Calculated properties

β-ZrF4(100), ligand transfer F* + SiCl(CH3)3 → Cl* + SiF(CH3)3, which hands Cl to a top Zr atom (originally bonded to 6 F), 1.54 nm² cell / transition-state theory on ωB97M-V//r2SCAN+rVV10 (remark: r2SCAN+rVV10 missed its lab check on barriers; a lower path may exist) / common logarithm of the elementary-step rate constant in s⁻¹ at 150 °C, referenced to the adsorbed state 0.6 / common logarithm of the elementary-step rate constant in s⁻¹ at 250 °C, referenced to the adsorbed state 2.9 / common logarithm of the elementary-step rate constant in s⁻¹ at 350 °C, referenced to the adsorbed state 4.4
a free-standing (101) film of 5 cation layers cut from tetragonal (P42/nmc) Hf0.5Zr0.5O2, indexed on a 3.6 × 3.6 × 5.2 Å cell, Hf and Zr in alternate planes, with 5 H2O taken up on each face per 45 Å² cell / r2SCAN+rVV10 (remark: the same calculation in HSE06 missed its lab check; some molecules are loosely bound and turn easily; sensitive to the arrangement of H; the k-mesh can miss a band edge) / depth of the bulk valence band maximum below the higher of the two surface vacuum levels 6.26 eV / bulk-referenced IP of the surface with the lower vacuum energy 5.37 eV
a-SiO2 with an OH site density of 4.1 sites/nm², 1-hexene adsorbed, surface cell area 1.45 nm² / optB88-vdW//r2SCAN+rVV10 (remark: not checked against measurements; one patch of a glass that a learned potential made; the slab has a lower form) / molecular adsorption energy (negative if bound) -0.98 eV
dicobalt hexacarbonyl tert-butylacetylene adsorbed on bare W(110), undissociated, 0.67 molecules/nm² / rev-vdW-DF2 (remark: the same calculation in r2SCAN+rVV10 missed its lab check; partly dissociated, with a bond stretched by over 18%) / E_ads (negative for stable adsorption) -7.79 eV
W at the Ru/TiN coincidence phase boundary, (0001) plane of Ru against the N-terminated (111) plane of TiN, area per solute 1.01 nm², supercell with 16:13 surface cells, rotation angle 13.9°, in-plane strains in TiN of 0.3% and 0.3% / r2SCAN (remark: this method missed its lab check; an idealized interface, with no sites tried inside the TiN) / Rice-Wang strengthening energy per solute atom (positive = strengthening, negative = embrittling), solute remaining on the Ru surface 0.44 eV / ΔW_sep (solute on the Ru fracture surface) 0.07 J/m2
dissociative electron attachment to gas-phase CF3OH forming OH⁻ and CF3, parent molecule: trifluoromethanol / PBE0-D3(BJ)//ωB97X-D3(BJ) (remark: not checked against measurements) / thermochemical threshold Eth(0 K) 3.13 eV
gas-phase dissociative ionization e⁻ + SeCl(NHMe) → SeCl + NHMe⁺ (rearranged) + 2 e⁻ / B2GP-PLYP-D3(BJ)//ωB97X-D3(BJ) (remark: not checked against measurements) / thermochemical threshold Eth(0 K) 8.44 eV
bare C54-TiSi2(001), surface Si atom (bonded to 3 Si and 4 Ti, and to Al of the adsorbate; 0.4 Å below the adsorbate-free surface's top heavy atom) beside intact adsorbed AlCl3, coverage 0.64 per nm² / r2SCAN ΔSCF on r2SCAN+rVV10 geometries (remark: its lab check passed, but had no case like this; the thin slab distorts; the surface is metastable, as it has a lower form; at best metastable, as a reacted form is lower; a bond of the surface opens) / Fermi-referenced Si 2p3/2 XPS binding energy calibrated to a single measured peak 98.94 eV / Si 2p3/2 chemical shift referenced to the substrate's own Si 2p3/2 line -0.04 eV / initial-state contribution to the Si 2p3/2 core-level shift relative to the substrate peak -0.10 eV / final-state contribution to the Si 2p3/2 core-level shift relative to the substrate peak 0.06 eV
β-Si3N4(0001) covered with NH2 (6.0 nm⁻²) and NH (6.0 nm⁻²), band of the antisymmetric N-H stretch of weakly hydrogen-bonded NH2 bonded to Si (2 modes per cell) at the reacting site before the step N-H* + SiMe2(NMe2)2 → N-SiMe(NMe2)2* + CH4, 1.5 nm² surface cell / PBEsol (remark: not checked against measurements; rough, from few k-points) / infrared intensity per cell, sum of the two in-plane polarizations 72 km/mol
amorphous In-Ga-Zn oxide (In:Ga:Zn = 1:1:4), O atom (of a hydroxyl; neighbours Zn at 1.96 Å (which has 4 O), Zn at 2.01 Å (4 O), In at 2.36 Å (5 O); H at 0.980 Å; 0.98 Å from the defect) at interstitial H (charge +1; as a hydroxyl; nearest metals Zn at 2.3 Å, Zn at 2.4 Å, Zn at 2.5 Å, Zn at 2.6 Å and In at 2.7 Å) / HSE06 on r2SCAN geometries (remark: such values missed their lab check; a learned potential made the glass) / electric quadrupole coupling constant C_Q of the O-17 nucleus -5.19 MHz / EFG asymmetry parameter η 0.14
the reaction Ru(C6H6)(chd)* → Ru(cyclo[CCHCHCHCHCH])(chd)* + H* on Ru(10-11), chd: 1,3-cyclohexadiene / optB88-vdW//rev-vdW-DF2 (remark: this method puts whole depositions too far uphill) / ΔEr (each adsorbed species calculated separately) -3.02 eV
polar orthorhombic (Pca21) Hf0.5Zr0.5O2 with Ti on 6.25% of the cation sites, (111) film at -1% biaxial strain, one quasi-random Hf15Zr15Ti2O64 cell, lowest unconstrained path found for polarization reversal in 32 formula units / r2SCAN+rVV10 / V‡ per cation site 33.09 Å³ / computed electronic band gap (at the transition state) 3.46 eV
amorphous In-Ga-Zn oxide (In:Ga:Zn = 1:1:2), O atom (bonded to 4 Zn; 3.92 Å from the defect) at interstitial H (charge -1; as a hydroxyl; nearest metals Zn at 2.5 Å, In at 2.6 Å, Zn at 2.6 Å, Zn at 2.9 Å and Zn at 3.0 Å) / HSE06 on r2SCAN geometries (remark: such values missed their lab check; a learned potential made the glass; it may ionize in a larger cell; metals trap two of the electrons, and in HSE06 such forms are almost never as stable as charge +1; includes a lasting rearrangement of the glass) / electric quadrupole coupling constant C_Q of the O-17 nucleus 2.34 MHz
gaseous boron trichloride (BCl3), Cl atom (bonded to B; one of 3 alike), isolated-molecule calculation / HSE06 ΔSCF on r2SCAN+rVV10 geometries / Cl 2p3/2 photoelectron peak position on a vacuum-referenced binding-energy scale calibrated with one experimental line 206.89 eV / Cl 2p3/2 binding energy shift relative to Cl bonded to H in gas-phase HCl -0.50 eV
H2O adsorbed on Al3Sc(111) exposing both Al and Sc atoms / rev-vdW-DF2 / nearest-neighbour O_ads–Sc_surf distance 2.30 Å / oxygen–hydrogen bond length in the adsorbate 0.98 Å
polar orthorhombic (Pca21) HfO2 with Al on 6.25% of the cation sites and compensating vacancies on 1.56% of the O sites, clamped to the polar phase's (111) plane at +1% biaxial strain, in its own lowest orientation, one quasi-random Hf30Al2O63 cell / r2SCAN+rVV10 (remark: not checked against measurements) / computed electronic band gap (counting any defect levels) 4.19 eV
Al/Ni-terminated NiAl(110) with one Ni atom 0.2 Å below the surface replaced by Rh / rev-vdW-DF2 / Rh z-coordinate relative to the top atoms of the clean slab (positive towards vacuum) -0.12 Å / off-center displacement of Rh 0.07 Å / distance between Rh and the closest Al atom 2.47 Å / distance between Rh and the closest Ni atom 2.88 Å / Bader charge on Rh -2.23 e / max. host atom displacement 0.04 Å
the reaction Ti(CH3C(CH2)CH3)F3* → TiF3* + CH3C(CH2)CH3* on Al-terminated γ-TiAl(110) / r2SCAN+rVV10//rev-vdW-DF2 (remark: this method puts whole depositions too far uphill; the energy of spin polarization is rev-vdW-DF2's; the slab's lower magnetic state isn't used) / ΔEr (each adsorbed species calculated separately) 0.46 eV
bare TiN(100), thiophene adsorbed, 1.16 nm² cell / optB88-vdW//r2SCAN+rVV10 (remark: not checked against measurements) / molecular adsorption energy (negative if bound) -1.06 eV
the reaction Ir(C2H4)2(Cp)* → Ir(cyclo[CCHCHCHCH])(C2H4)2* + H* on Al/Ir-terminated IrAl(110) / harmonic transition-state theory on optB88-vdW//rev-vdW-DF2 (remark: the same calculation in rev-vdW-DF2 missed its lab check on barriers) / log10 kf(200 °C) in s⁻¹ 11.9 / log10 kf(300 °C) in s⁻¹ 12.0 / log10 kf(400 °C) in s⁻¹ 12.0 / log₁₀(k_−1/s⁻¹), reverse step, per site with θ = 1 for each reacting adsorbate, T = 300 °C -3.5 / log10 γ at 300 °C, γ = reaction probability per gas-surface collision -0.2
ferroelectric LiTaO3 (space group R3c), B on Li's site / r2SCAN (remark: this charge state isn't settled) / boron Bader net charge at a total defect charge of +2 2.42 e / boron Bader net charge at a total defect charge of 0 1.71 e
near-interfacial V_O defect containing 2 added H atoms, a-HfO2 on a-InGaZn4O7, 0.2 Å from interface 1 on the amorphous HfO2 side / HSE06 (remark: one site in one model; the defect moves or rebonds away from this site; a lower structure may be missing; the passivant doesn't stay bonded at the defect; not checked against measurements) / −ΔE for the capture of 2 free H atoms, EF at the VBM of a-InGaZn4O7 10.48 eV / total detachment energy of 2 H to free atoms, Fermi level at midgap of amorphous InGaZn4O7 8.01 eV / binding energy of 2 H relative to free atoms (positive = bound), with the Fermi level at the conduction band minimum of amorphous InGaZn4O7 5.54 eV
F/Si(100) at a coverage of 6.8 nm⁻² (substrate initially bare with p(2×2) buckled dimers), recoil ejection of SiF from the surface, one run with SiF recoiling as a unit at an initial 8.498 eV along the outward normal, bound to the surface by 3 Si–Si bonds, its Si starting 1.51 Å below the uppermost atom, 1.18 nm² supercell at 0 K / r2SCAN molecular dynamics / change in potential energy ΔU at t = 102.99 fs 6.50 eV / change in potential energy ΔU at t = 125.84 fs 6.68 eV
Ta3Sn (space group Pm-3n), r2SCAN structure / PBEsol + Boltzmann transport with a constant mean free path (remark: the same calculation in r2SCAN missed its lab check) / single-band carrier concentration at 295 K from the absolute value of the mean RH 2.09 ×10²² cm⁻³ / Hall-effect mobility at 295 K per nm of carrier mean free path 2.88 cm² V⁻¹ s⁻¹
I2La2P (space group P-3m1, no. 164), relaxed using the r2SCAN functional / LAK + Boltzmann transport with a constant mean free path (remark: the same calculation in r2SCAN missed its lab check; without dispersion, so weakly bound layers or chains may lie too far apart; so anisotropic that a polycrystal's value can lie far from the mean; numerically unsure, as it hardly conducts in one direction) / low-field ordinary Hall constant at 295 K for a field applied along the a direction (positive if hole-like) -5.34 ×10⁻¹⁰ m³/C / weak-field ordinary Hall constant at 295 K for a c-axis field (positive if hole-like) -10.2 ×10⁻¹⁰ m³/C / orientation-averaged normal Hall coefficient at 295 K (low field, negative for n-type conduction) -6.94 ×10⁻¹⁰ m³/C
clean wurtzite ZnO(10-10) surface, ligand transfer O* + CF4 → O-CF3* + F*, which hands F to a top Zn atom (originally bonded to 3 O), 1.34 nm² supercell / transition-state theory on RPBE//r2SCAN+rVV10 (remark: not checked against measurements) / log10 of the rate in s⁻¹ at which a free site reacts over the barrier with the gas at 1 Torr, 150 °C -27.9 / log10 of the rate in s⁻¹ at which a free site reacts over the barrier with the gas at 1 Torr, 250 °C -22.1 / log10 of the rate in s⁻¹ at which a free site reacts over the barrier with the gas at 1 Torr, 350 °C -18.1
gaseous VI, name: vanadium monoiodide / ωB97M-V//ωB97X-D3(BJ) (remark: not a one-electron transition, so may not be a spectrum's first strong band) / E(cation, optimized) − E(cation, neutral geometry) -0.06 eV
V- and N-doped o-HfO2 (Pca2₁), V on 6.25% of cation sites and N on 3.12% of anion sites, fully relaxed (zero stress), one Hf30V2O62N2 SQS realization, single ferroelectric domain, Voigt axes 1 ∥ long lattice vector and 3 ∥ P counted from fluorite / LDA (remark: not checked against measurements) / elastic stiffness constant C11 371 GPa / elastic stiffness constant C22 396 GPa / elastic stiffness constant C33 384 GPa / elastic stiffness constant C23 125 GPa / elastic stiffness constant C13 106 GPa / elastic stiffness constant C12 142 GPa
tantalum disilicide (TaSi2) (space group P6222, no. 180), vacancy-assisted Co migration, substitutional on the Si site, paired with a Si vacancy, chemical potentials limited by the elemental phases or spontaneous vacancy formation, competing compounds neglected / optB86b-vdW on r2SCAN geometries (remark: the same calculation in r2SCAN missed its lab check; diffusion in real samples may be far faster) / Ta-rich activation energy for diffusion via equilibrium vacancies 2.24 eV / Si-rich activation energy for diffusion via equilibrium vacancies 2.92 eV
B2 ruthenium aluminide (space group Pm-3m, no. 221), Fe dopant on an Al site (Fe_Al) / RPBE (remark: not checked against measurements) / one third of the trace of the isotropic elastic dipole tensor, Tr(P)/3 (positive if the defect expands the lattice) -1.6 eV
the first transition state in the aqueous cleavage of the Si-C bond of Si(OH)3-CH(SiH3)2 (a cluster model of SiC or SiCO) by HF, 3 further explicit waters, etchant at 1 mol/L, associative path; at this point: Si-F forms / B3LYP-D4/C-PCM / interatomic distance r(Si-C) for the bond to the departing group 1.869 Å / magnitude of the imaginary frequency ν‡ 156 cm-1 / length of the forming Si–F bond 2.179 Å / entering group–reaction centre–leaving group angle 83 degrees
corundum-type gallium oxide, V_O, defect charge +2, conc. 1E20 cm-3, w/o free-carrier scattering, directional avg. / PBEsol (partly with r2SCAN force constants) + T-matrix and Boltzmann transport (remark: the same calculation in r2SCAN missed its lab check on dopants that give free carriers; the defect's scattering is probably a little low; the change in the bonds probably reaches beyond the atoms calculated; a lower structure may have been missed; this charge state may not be the stable one) / 300 K lattice thermal conductivity with phonon MFPs boundary-limited to 20 nm 5.18 W m-1 K-1 / 300 K lattice thermal conductivity with phonon MFPs boundary-limited to 100 nm 7.66 W m-1 K-1 / 300 K lattice thermal conductivity with phonon MFPs boundary-limited to 1000 nm 11.0 W m-1 K-1